DFT results

crystal & space group & system & method & result \\
\hline
CoPt3Ni4Si8 & Cm & -0.5% uniaxial strain along [001] & GGA-PBEsol & unit-cell parameter a 10.52 Å; length of lattice vector b 6.848 Å; lattice constant c 5.735 Å; theoretical density 8.870 g/cc; avg. NN distance r$_{NN}$ 2.300 Å; shortest center-to-vertex distance in the Pt coordination polyhedron 2.403 Å \\
ScGaInAlO$_{6}$ & Cm & +0.8% uniaxial strain along [010] & GGA-PBEsol & unit-cell parameter a 12.77 Å; length of lattice vector b 3.196 Å; lattice constant c 5.938 Å; theoretical density 4.938 g/cc; avg. NN distance r$_{NN}$ 1.868 Å; shortest center-to-vertex distance in the Ga coordination polyhedron 1.830 Å \\
In3GaTeSe3 & P3m1 & at 1 GPa & PBE+D3(BJ) & unit-cell parameter a 4.000 Å; lattice constant c 16.50 Å; theoretical density 5.654 g/cc; avg. NN distance r$_{NN}$ 2.636 Å; shortest center-to-vertex distance in the Te coordination polyhedron 2.788 Å; maximum distance from Te to its first-shell neighbors 2.788 Å \\
GaAlAs2 & Cm & - & r²SCAN & unit-cell parameter a 14.89 Å; length of lattice vector b 4.002 Å; lattice constant c 9.557 Å; theoretical density 4.486 g/cc; avg. NN distance r$_{NN}$ 2.452 Å; conventional unit cell angle β 105.9 ° \\
CaGa4O7 & C2/c & +2% biaxial strain in the (001) plane & GGA-PBE & unit-cell parameter a 13.54 Å; length of lattice vector b 9.407 Å; lattice constant c 5.617 Å; theoretical density 4.153 g/cc; avg. NN distance r$_{NN}$ 1.901 Å; shortest center-to-vertex distance in the Ca coordination polyhedron 2.342 Å \\
RbPbI$_{2}$Br & Pmmm & at 3 GPa & r²SCAN & unit-cell parameter a 4.209 Å; length of lattice vector b 5.632 Å; lattice constant c 8.260 Å; theoretical density 5.311 g/cc; avg. NN distance r$_{NN}$ 3.178 Å; shortest center-to-vertex distance in the Pb coordination polyhedron 2.816 Å \\
Dy$_{4}$Fe$_{13}$B$_{4}$ & Cmmm & - & GGA-PBE & unit-cell parameter a 12.23 Å; length of lattice vector b 12.24 Å; lattice constant c 3.955 Å \\
Ca$_{2}$Ni$_{3}$Si$_{2}$ & Pmma & - & GGA-PBE & unit-cell parameter a 9.033 Å; length of lattice vector b 3.895 Å; lattice constant c 6.922 Å \\